First-principles data

With TM, we obtain for AlGa<sub>3</sub>N<sub>2</sub>P<sub>2</sub> in Pm, No. 6 a volume of 15 Å³/atom.
With PET-OMat-S (machine-learned potential), we obtain for C<sub>2</sub>N<sub>2</sub>Nb<sub>3</sub>W in Pmm2, No. 25 a volume of 11 Å³/atom.
With MACE-MPA-0+D3(BJ) (machine-learned potential), we obtain for MoS<sub>6</sub>SnW in Cm, No. 8 (+2% uniaxial strain along [010]) a volume of 20 Å³/atom.
Calculations on Pt<sub>2</sub>S<sub>2</sub>Se<sub>4</sub>Sn in Cm, No. 8 with rVV10 yield a volume of 23 Å³/atom.